First-principles data

[PBE0-D3(BJ)//ωB97X-D3(BJ)] gaseous RuCl3Br, name: bromotrichlororuthenium (remark: a ground state's spin is unsure): Eel(S = 1) − Eel(S = 0) = 0.19 eV, electronic spin-state splitting (quintet minus singlet) = 0.09 eV
[ωB97M-V//ωB97X-D3(BJ)] gaseous TiHCl2⁺, singlet, cation of: dichlorohydridotitanium (remark: a ground state's spin is unsure): Eel(S = 1) − Eel(S = 0) = 0.05 eV
[PBE0-D3(BJ)//ωB97X-D3(BJ)] gaseous MoO(OMe)2, name: dimethoxooxomolybdenum (remark: a ground state's spin is unsure): Eel(S = 1) − Eel(S = 0) = -0.10 eV
[r²SCAN-D4//ωB97X-D3(BJ)] gaseous MoCp(OMe)2⁺, singlet, cation of: (cyclopentadienyl)dimethoxomolybdenum: Eel(S = 1) − Eel(S = 0) = 0.11 eV
[B2GP-PLYP-D3(BJ)//ωB97X-D3(BJ)] gaseous PtCl3⁻, singlet, anion of: platinum trichloride: Eel(S = 1) − Eel(S = 0) = 0.46 eV
[ωB97M-V//ωB97X-D3(BJ)] gaseous WO2Me⁻, singlet, anion of: methyldioxotungsten: Eel(S = 1) − Eel(S = 0) = 0.32 eV
[PBE0-D3(BJ)//ωB97X-D3(BJ)] gaseous La(NH2), name: amidolanthanum: Eel(S = 1) − Eel(S = 0) = 0.12 eV
[ωB97M-V//ωB97X-D3(BJ)] gaseous IrF3(OH)⁺, singlet, cation of: trifluoro(hydroxo)iridium (remark: a ground state's spin is unsure): Eel(S = 1) − Eel(S = 0) = 0.19 eV, electronic spin-state splitting (quintet minus singlet) = 0.42 eV
[r²SCAN-D4//ωB97X-D3(BJ)] gaseous CoMe(CO)3, name: tricarbonyl(methyl)cobalt (remark: a ground state's spin is unsure): Eel(S = 1) − Eel(S = 0) = 0.47 eV
[r²SCAN-D4//ωB97X-D3(BJ)] gaseous RuOI2, name: diiodooxoruthenium (remark: a ground state's spin is unsure): Eel(S = 1) − Eel(S = 0) = -0.02 eV
[B2GP-PLYP-D3(BJ)//ωB97X-D3(BJ)] gaseous YH2⁻, singlet, anion of: yttrium dihydride: Eel(S = 1) − Eel(S = 0) = 0.44 eV
[PBE0-D3(BJ)//ωB97X-D3(BJ)] gaseous VCl3(SMe)⁺, singlet, cation of: trichloro(methanethiolato)vanadium: Eel(S = 1) − Eel(S = 0) = 0.60 eV
[r²SCAN-D4//ωB97X-D3(BJ)] gaseous NClBr⁺, singlet, cation of: bromochloronitrogen: Eel(S = 1) − Eel(S = 0) = 0.29 eV
[B2GP-PLYP-D3(BJ)//ωB97X-D3(BJ)] gaseous ZrCl2(NH2)⁻, singlet, anion of: amidodichlorozirconium: Eel(S = 1) − Eel(S = 0) = 0.35 eV
[ωB97M-V//ωB97X-D3(BJ)] gaseous IrH2⁻, singlet, anion of: iridium dihydride (remark: a ground state's spin is unsure): Eel(S = 1) − Eel(S = 0) = -0.03 eV
[ωB97M-V//ωB97X-D3(BJ)] gaseous P(NMe2), name: (dimethylamido)phosphorus: Eel(S = 1) − Eel(S = 0) = 0.22 eV
[ωB97M-V//ωB97X-D3(BJ)] gaseous Ru(CO)(CNMe), name: carbonyl(methyl isocyanide)ruthenium (remark: a ground state's spin is unsure): Eel(S = 1) − Eel(S = 0) = -0.08 eV
[ωB97M-V//ωB97X-D3(BJ)] gaseous TaCl3(OiPr)⁻, singlet, anion of: trichloro(isopropoxo)tantalum (remark: spin-contaminated): Eel(S = 1) − Eel(S = 0) = 0.22 eV
[ωB97M-V//ωB97X-D3(BJ)] gaseous PtBr3⁻, singlet, anion of: platinum tribromide: Eel(S = 1) − Eel(S = 0) = 0.37 eV
[PBE0-D3(BJ)//ωB97X-D3(BJ)] gaseous ZrHF2⁻, singlet, anion of: difluorohydridozirconium: Eel(S = 1) − Eel(S = 0) = 0.05 eV
[B2GP-PLYP-D3(BJ)//ωB97X-D3(BJ)] gaseous HfBr(NMe2), name: bromo(dimethylamido)hafnium (remark: the spin-orbit correction may lower a closed shell slightly too much): Eel(S = 1) − Eel(S = 0) = 0.55 eV
[B2GP-PLYP-D3(BJ)//ωB97X-D3(BJ)] gaseous Ru(allyl)(cod)⁺, singlet, cation of: (allyl)(1,5-cyclooctadiene)ruthenium: Eel(S = 1) − Eel(S = 0) = 0.58 eV
[ωB97M-V//ωB97X-D3(BJ)] gaseous NbO(OH)2⁻, singlet, anion of: dihydroxooxoniobium: Eel(S = 1) − Eel(S = 0) = 0.44 eV
[PBE0-D3(BJ)//ωB97X-D3(BJ)] gaseous Rh(PMe3)⁻, singlet, anion of: (trimethylphosphine)rhodium (remark: more diffuse functions might bind the anion more; the ion is at best metastable): Eel(S = 1) − Eel(S = 0) = 0.20 eV
[PBE0-D3(BJ)//ωB97X-D3(BJ)] gaseous HfMe2, name: dimethylhafnium (remark: the spin-orbit correction may lower a closed shell slightly too much): Eel(S = 1) − Eel(S = 0) = 0.31 eV
[PBE0-D3(BJ)//ωB97X-D3(BJ)] gaseous Rh(PF3)2⁺, singlet, cation of: bis(trifluorophosphine)rhodium: Eel(S = 1) − Eel(S = 0) = 0.48 eV
[PBE0-D3(BJ)//ωB97X-D3(BJ)] gaseous Hf(NMe2)⁺, singlet, cation of: (dimethylamido)hafnium: Eel(S = 1) − Eel(S = 0) = 0.33 eV
[ωB97M-V//ωB97X-D3(BJ)] gaseous RhF4⁺, singlet, cation of: rhodium tetrafluoride (remark: a ground state's spin is unsure): Eel(S = 1) − Eel(S = 0) = 0.26 eV
[r²SCAN-D4//ωB97X-D3(BJ)] gaseous Zr(MeCp)2(OMe)⁻, singlet, anion of: methoxobis(methylcyclopentadienyl)zirconium (remark: more diffuse functions might bind the anion more): Eel(S = 1) − Eel(S = 0) = 0.21 eV
[r²SCAN-D4//ωB97X-D3(BJ)] gaseous RuO2F⁻, singlet, anion of: fluorodioxoruthenium: Eel(S = 1) − Eel(S = 0) = 0.05 eV
[B2GP-PLYP-D3(BJ)//ωB97X-D3(BJ)] gaseous Pt(MeCp)⁺, singlet, cation of: (methylcyclopentadienyl)platinum: Eel(S = 1) − Eel(S = 0) = 0.39 eV
[r²SCAN-D4//ωB97X-D3(BJ)] gaseous HfCp(NMe2), name: (cyclopentadienyl)(dimethylamido)hafnium: Eel(S = 1) − Eel(S = 0) = -0.01 eV